Computed values

With transition-state theory on rev-vdW-DF2//r2SCAN+rVV10, we obtain for trimethoxy(phenyl)silane adsorbed on amorphous Al2O3 with 7.2 OH per nm² (2.22 nm² cell, gas at 10 Pa) (remark: not checked against measurements; one patch of a glass that a learned potential made; the slab has a lower form) a log10 of the equilibrium fractional coverage by the intact molecule at 250 °C, ignoring reactions of -3.7.
With transition-state theory on rev-vdW-DF2//r2SCAN+rVV10, we obtain for tetrakis(dimethylamido)hafnium adsorbed on a full inhibitor layer of hexafluoroacetylacetone (enol) (bound by Hhfac + NH2* → C5HO2F6* + NH3; 1.7 per nm²) on a-Si3N4 surface bearing 4.3 NH2 groups and 4.3 NH groups per nm² (1.16 nm² periodic slab, gas held at 10 Pa) (remark: not checked against measurements; one patch of a glass that a learned potential made; the slab has a lower form; with estimated vibrations) a log10 of the equilibrium fractional coverage by the intact molecule at 250 °C, ignoring reactions of -10.6.
With transition-state theory on r2SCAN+rVV10, we obtain for aniline adsorbed on hydroxylated m-ZrO2(-111), bridging OH coverage 4.5 nm⁻² (1.33 nm² periodic slab, gas held at 10 Pa) (remark: not checked against measurements; includes a rearrangement of the surface) a log10 of the equilibrium fractional coverage by the intact molecule at 250 °C, ignoring reactions of 0.0.
With transition-state theory on optB88-vdW//r2SCAN+rVV10, we obtain for tetrakis(dimethylamido)hafnium adsorbed on a full inhibitor layer of acetylacetone (enol) (bound by Hacac → C5H7O2* + ½ H2; 2.4 per nm²), less one molecule per cell, on clean Pt(111) (1.67 nm² periodic slab, gas held at 10 Pa) (remark: not checked against measurements; with estimated vibrations) a log10 of the equilibrium fractional coverage by the intact molecule at 250 °C, ignoring reactions of -3.1.